[GW (G₀W₀@LDA)] lithium tetrabromoaluminate [P-4m2, No. 115]: theoretical band gap = 1.64 eV
[DFT-PBEsol] Sn8AuCo [C222, No. 21]: volume = 23.2 Å³ per atom